First-principles data

Within vdW-DF3-opt2, LiRuO3 (space group R-3) is found to have a volume of 10.6 Å³ per atom.
Within mBEEF, SrAuTeF (space group P4/nmm) is found to have a volume of 22.4 Å³ per atom.